Computed values

compound; space group; functional; bulk modulus [GPa]
BaLaSn; I4/mmm; r²SCAN; 30
ZrSiO3; R-3, No. 148; r2SCAN+U+rVV10; 118
LiAgO; I4/mmm, No. 139; r²SCAN; 73
ZrNbP; Pnma, No. 62; r²SCAN; 180
KAuSe; Cmcm, No. 63; r2SCAN+rVV10; 20
KRh2P2; I4/mmm, No. 139; r²SCAN; 61
Ca4RuO6; R-3c; r²SCAN; 119
stannite-type Cu2FeGeS4; -; r²SCAN; 83